Simulation summary

α-quartz SiO2 [P3221], Al on Si's site next to F on O's site, charge -1, spin 1/2, about C1 symmetry, nucleus: O with 1 Si at 1.57 Å and 1 Al at 1.72 Å, 3.76 Å from the atom with the most spin
functional: r2SCAN on HSE06 geometries
remark: this charge is never the stable one; in a test radical the isotropic part was over 25% off the all-electron value
isotropic part of the ¹⁷O hyperfine tensor: -7.09 MHz
¹⁷O dipolar hyperfine coupling T (A∥ = a<sub>iso</sub> + 2T): -1.86 MHz

monoclinic HfO2 [P21/c], C on O's site next to Si on Hf's site, charge +1, spin 1/2, on the O site with 4 Hf at a mean 2.20 Å, about C1 symmetry, nucleus: O with 3 Hf at 2.01 to 2.13 Å, 3.13 Å from the atom with the most spin
functional: r2SCAN on HSE06 geometries
remark: this charge is never the stable one; in a test radical the isotropic part was over 25% off the all-electron value
isotropic part of the ¹⁷O hyperfine tensor: -4.38 MHz
¹⁷O dipolar hyperfine coupling T (A∥ = a<sub>iso</sub> + 2T): -2.15 MHz